crystal	space group	system	measured	method	remark	surface energy [J m⁻²]
Cu4Se3S	P3m1	(0001) surface	-	r2SCAN+rVV10	-	0.23
orthorhombic-I zirconium dioxide	-	(211) surface	ZrO2 (monoclinic, P21/c): mean surface energy = 2.9 J/m² (surface enthalpy, hydrated surface, averaged over facets, calorimetry on nanoparticles)	DFT (r2SCAN)	-	1.21
TbFe6Sn4	R-3m	(10-11) surface	-	DFT (r2SCAN)	-	1.02
Sn3As4	P-43m	(111) surface	-	r2SCAN+rVV10	may be polar	0.75
Zn2GeP2Te	I-4m2	(116) surface	-	r2SCAN+rVV10	-	0.68
La2RuIrO7	Imma	(011) surface	-	DFT (r2SCAN)	-	1.02
PtSi2	Fm-3m	(210) surface	-	DFT (r2SCAN)	-	1.02
La5AuTe4	I4/mmm	(001) surface	-	DFT (r2SCAN)	-	0.44
Cs2TlAs3P4	Cmc21	(110) surface	-	r2SCAN+rVV10	-	0.17
Fe5CoB2	Pmmn	(111) surface	-	DFT (r2SCAN)	-	2.48
SmAcBe2O5	C2	(021) surface	-	DFT (r2SCAN)	-	1.23
LiAlGe6	P-1	(101) surface	-	r2SCAN+rVV10	may be polar	1.12